Calculations on GaSiSe in R-3m (at 300 K) with r2SCAN+rVV10 yield a 100 × F<sub>cubic</sub>/F<sub>harmonic</sub> at classical thermal displacements of 16, a percentage contribution of four-phonon processes to the scattering of heat-carrying phonons of 10 and a percentage of lattice thermal conductivity from wave-like tunnelling of 0.00.